First-principles data

Calculations on PbSc2B2O7 (R32) with LDA (remark: doubtful) yield a hole effective mass mh* harmonically averaged over directions of 6.512 m0.
Calculations on K3TeF (Pm-3m) (-1.2% biaxial strain in the (001) plane) with PBEsol yield a hole effective mass mh* harmonically averaged over directions of 0.632 m0, a total energy per atom referenced to zero strain of 1.607 meV atom⁻¹ and an average in-plane stress (σxx + σyy)/2 (tensile > 0) of -0.667 GPa.
With LDA, we obtain for ordered WS0.25Se1.75 (P3m1) a hole effective mass mh* harmonically averaged over directions of 1.085 m0.
With TASK, we obtain for InAlS3 (Cm) (ε_[010] = -3%, uniaxial) a hole effective mass mh* harmonically averaged over directions of 0.624 m0.
Calculations on cadmium(II) sulfide (P63mc) (+1.5% equibiaxial strain in (10-10)) with PBEsol yield a hole effective mass mh* harmonically averaged over directions of 0.287 m0, a total energy per atom referenced to zero strain of 2.518 meV atom⁻¹ and an average in-plane stress (σxx + σyy)/2 (tensile > 0) of 1.226 GPa. In experiments on unstrained CdS (phase not stated), the hole mass is 0.8 m_e (weighted average).
With PBEsol, we obtain for HfO2 (P42/nmc) (-0.5% biaxial strain in the (001) plane) (remark: doubtful) a hole effective mass mh* harmonically averaged over directions of 1.226 m0.
Calculations on Mg6O5S (P2/m) (ε_[010] = -2.25%, uniaxial) with PBEsol (remark: doubtful) yield a hole effective mass mh* harmonically averaged over directions of 0.524 m0.
With PBE, we obtain for ordered Sn0.5Ge0.5O2 (Pmn21) a hole effective mass mh* harmonically averaged over directions of 1.516 m0.
With rev-vdW-DF2, we obtain for PtPdSe3S (P21) a hole effective mass mh* harmonically averaged over directions of 0.616 m0.
Calculations on HfSi3O8 (P3m1) with PBE yield a hole effective mass mh* harmonically averaged over directions of 1.632 m0.
With r2SCAN, we obtain for ordered Hf0.25Zr0.75O2 (C2/m) (P = 16 GPa) (remark: doubtful) a hole effective mass mh* harmonically averaged over directions of 0.698 m0.
With r2SCAN, we obtain for Ba3WS6 (Fm-3m) a hole effective mass mh* harmonically averaged over directions of 0.823 m0.
Calculations on LiMgAlF6 (P-31c) with PBE (remark: doubtful) yield a hole effective mass mh* harmonically averaged over directions of 2.507 m0.
With GFN1-xTB (tight binding), we obtain for GeSi13 (Cm) a hole effective mass mh* harmonically averaged over directions of 0.281 m0.
With vdW-DF, we obtain for Cd2SSe (R3m) (+1% biaxial strain in the (0001) plane) a hole effective mass mh* harmonically averaged over directions of 0.239 m0, a total energy per atom referenced to zero strain of 1.385 meV atom⁻¹ and an average in-plane stress (σxx + σyy)/2 (tensile > 0) of 0.726 GPa.
With r2SCAN, we obtain for Al2B3N3P2 (Cm) (P = 10 GPa) a hole effective mass mh* harmonically averaged over directions of 0.433 m0.
Calculations on ordered PbZr0.5Ti0.5O3 (Imm2) (sheared by +3% between the [010] and [001] axes) with PBE yield a hole effective mass mh* harmonically averaged over directions of 0.600 m0, a total energy per atom referenced to zero strain of 1.360 meV atom⁻¹ and a shear stress τ of 1.314 GPa.
Calculations on ordered Hf0.5Zr0.5O2 (P-4m2) (+1.6% equibiaxial strain in (001)) with r2SCAN (remark: doubtful) yield a hole effective mass mh* harmonically averaged over directions of 1.462 m0.
With revPBE, we obtain for β-tin(II) sulfide (Cmcm) a hole effective mass mh* harmonically averaged over directions of 0.133 m0. When SnS (orthorhombic, Pnma) is measured, the hole mass is 0.95 m_e (density-of-states).
With PBEsol, we obtain for antifluorite magnesium methanide (remark: doubtful) a hole effective mass mh* harmonically averaged over directions of 0.339 m0.
With PBE, we obtain for ordered KCl0.5Br0.5 (P4mm) a hole effective mass mh* harmonically averaged over directions of 1.282 m0.
With PBEsol+D3, we obtain for Ag2SiF6 (Fm-3m) (remark: doubtful) a hole effective mass mh* harmonically averaged over directions of 3.284 m0.
With PBEsol, we obtain for HgAlGaS4 (P2) (sheared by +4.5% between the [010] and [100] axes) (remark: doubtful) a hole effective mass mh* harmonically averaged over directions of 0.508 m0.
With r²SCAN+D3(BJ), we obtain for Cd2ZnCl6 (P-3m1) (ε_[11-20] = +3%, uniaxial) (remark: doubtful) a hole effective mass mh* harmonically averaged over directions of 1.376 m0.